Within r2SCAN, Ga on Si's site at the Si core of the 90° Shockley partial in SiC (space group F-43m) (Burgers vector 1/6⟨112⟩, line along ⟨110⟩, glide plane (111), core structure: glide set, with the double-period reconstruction, one defect per 12.3 Å of line) is found to have a dNN(Ga) at the dislocation core, q = +1 of 1.92 Å, a Löwdin atomic charge of Ga at the dislocation core (defect charge state +1) of 0.57 e, a separation between the most favourable binding site and the centre of the dislocation core in charge state +1 of 0.8 Å and an excess Voronoi volume of its most stable site in the clean dislocation core, for charge state +1 of 11.7 %.